Ba3Fe2PbS9 (space group P-3m1, #164) by hybrid DFT (HSE06) -> net magnetic moment μ 0.40 μ_B/atom
Zr2CuHg (space group P4/mmm) by DFT-PBEsol -> K0 119 GPa
ordered InSe0.75S0.25 (space group R3m, #160), +2% (0001) biaxial strain by HSE06+D3(BJ) -> lowest optical phonon frequency at Γ (imaginary shown as negative) 23.88 cm-1
WTa2S5Te (space group Cm, #8) by HSE06+D3(BJ) (remark: doubtful) -> computed Eg (direct) 0.366 eV